DFT results

Calculations on an isolated Al solute atom in hexagonal Ru$_{3}$Mo in P$\bar{6}$m2 with DFT-r2SCAN (remark: it replaces Ru; with a chemical potential of -0.04 eV for the replaced atom) yield a heat of solution from its element of -1.00 eV.